{"formula": "slab model of the orthorhombic Pca21 HfO2 (100) surface (free-standing, 2 cation layers)", "case": "polar axis c, with 2 H2O taken up on each face per 25 Å² cell", "xc": "one-shot HSE06 on r2SCAN+rVV10 orbitals and geometries", "remark": "not checked against measurements; sensitive to the arrangement of H; the k-mesh can miss a band edge", "electron affinity from the bulk CBM, averaged over both surfaces [eV]": 0.61}
{"formula": "F⁻-induced Si–Si bond scission in the silicon model cluster SiH2(OH)–SiF3 in water", "case": "3 further explicit waters, etchant at 1 mol/L, associative path", "xc": "ωB97M-V/SMD//B3LYP-D4", "remark": "this method missed its lab check; no saddle was found, so a constrained structure stands in for it; in ωB97M-V/SMD it lies below a neighboring minimum, so is no barrier from that side", "TS3 free energy referenced to the free reactants (Si-O bond making, 25 °C) [kJ/mol]": -10.2}